Simulation summary

Task: estimate the r2SCAN+U result for vanadium(IV) oxide [#128].
Answer: magnetization M 0.0 Bohr magnetons per atom

Task: estimate the DFT-r2SCAN result for Al<sub>2</sub>RhFe [#129] (remark: the magnetic order is undecided).
Answer: magnetization M 0.6 Bohr magnetons per atom

Q: What does DFT-r2SCAN give for CoMgC [#65]?
A: The magnetization M is 0.0 Bohr magnetons per atom.

Q: What does DFT-r2SCAN give for Be2Mo2BN5 [R3m]?
A: The magnetization M is 0.0 Bohr magnetons per atom.

Task: estimate the r2SCAN+rVV10 result for AgSc<sub>2</sub>O<sub>6</sub>P [#132].
Answer: magnetization M 0.0 Bohr magnetons per atom

Q: What does r2SCAN+U give for Mo<sub>4</sub>Mg<sub>15</sub>O<sub>21</sub> [#193]?
A: The magnetization M is 0.0 Bohr magnetons per atom.

Task: estimate the DFT-r2SCAN result for Ta2Ir5Si [P-62m].
Answer: magnetization M 0.0 Bohr magnetons per atom

Task: estimate the r2SCAN+rVV10 result for OsTm<sub>4</sub>LaTe<sub>4</sub> [#139] (remark: 4f moments left out).
Answer: magnetization M 0.0 Bohr magnetons per atom

Q: What does DFT-r2SCAN give for TiCdN<sub>2</sub> [#141]?
A: The magnetization M is 0.0 Bohr magnetons per atom.

Q: What does r2SCAN+rVV10 give for AlBiSe<sub>2</sub>F<sub>4</sub> [#1]?
A: The magnetization M is 0.0 Bohr magnetons per atom.

Q: What does r2SCAN+U give for TaCoSr<sub>3</sub>O<sub>7</sub> [#107] (remark: the magnetic order is undecided)?
A: The magnetization M is 0.0 Bohr magnetons per atom.

Q: What does r2SCAN+rVV10 give for Pd<sub>7</sub>CoY<sub>8</sub>Sb<sub>8</sub> [#216]?
A: The magnetization M is 0.0 Bohr magnetons per atom.

Q: What does DFT-r2SCAN give for Hf<sub>2</sub>CuO<sub>5</sub> [#14]?
A: The magnetization M is 0.0 Bohr magnetons per atom.

Q: What does DFT-r2SCAN give for MoPaO<sub>4</sub> [#109]?
A: The magnetization M is 0.0 Bohr magnetons per atom.

Task: estimate the DFT-HSE06 result for apatite-type strontium vanadate fluoride.
Answer: magnetization M 0.0 Bohr magnetons per atom

Q: What does DFT-r2SCAN give for CuSrLiO<sub>2</sub> [#15]?
A: The magnetization M is 0.0 Bohr magnetons per atom.

Q: What does r2SCAN+U give for copper(II) hexafluorotitanate [#2]?
A: The magnetization M is 0.0 Bohr magnetons per atom.

Q: What does r2SCAN+rVV10 give for TlCrTe2 [Fd-3m]?
A: The magnetization M is 0.8 Bohr magnetons per atom.

Task: estimate the r2SCAN+rVV10 result for Cs3TlI4 [R-3m].
Answer: magnetization M 0.0 Bohr magnetons per atom

Task: estimate the r2SCAN+rVV10 result for TaIrRuSe<sub>6</sub> [#31].
Answer: magnetization M 0.0 Bohr magnetons per atom

Q: What does DFT-r2SCAN give for SnZrGe<sub>2</sub> [#12]?
A: The magnetization M is 0.0 Bohr magnetons per atom.

Q: What does r2SCAN+U give for Li<sub>2</sub>Zn<sub>6</sub>MnFeO<sub>14</sub>C<sub>2</sub> [#1] (remark: the magnetic order is undecided)?
A: The magnetization M is 0.0 Bohr magnetons per atom.

Task: estimate the DFT-r2SCAN result for WSc<sub>2</sub> [#139].
Answer: magnetization M 0.0 Bohr magnetons per atom

Task: estimate the r2SCAN+rVV10 result for HfFe3Ag2As4 [Pm].
Answer: magnetization M 0.1 Bohr magnetons per atom

Q: What does DFT-r2SCAN give for weberite calcium pyroantimonate?
A: The magnetization M is 0.0 Bohr magnetons per atom.

Task: estimate the DFT-r2SCAN result for IrMn<sub>2</sub> [#141].
Answer: magnetization M 0.0 Bohr magnetons per atom

Task: estimate the DFT-r2SCAN result for PtRh<sub>4</sub>RuNb<sub>2</sub> [#139].
Answer: magnetization M 0.0 Bohr magnetons per atom

Q: What does DFT-r2SCAN give for BaAlO<sub>4</sub> [#20] (remark: the magnetic order is undecided)?
A: The magnetization M is 0.2 Bohr magnetons per atom.

Task: estimate the r2SCAN+rVV10 result for PtBi<sub>2</sub>O<sub>6</sub> [#163].
Answer: magnetization M 0.0 Bohr magnetons per atom

Q: What does DFT-r2SCAN give for Ru<sub>5</sub>Mg [#5]?
A: The magnetization M is 0.0 Bohr magnetons per atom.

Task: estimate the r2SCAN+rVV10 result for BPF6 [Pmmn].
Answer: magnetization M 0.0 Bohr magnetons per atom

Q: What does DFT-r2SCAN give for VBeCsS<sub>3</sub> [#194]?
A: The magnetization M is 0.0 Bohr magnetons per atom.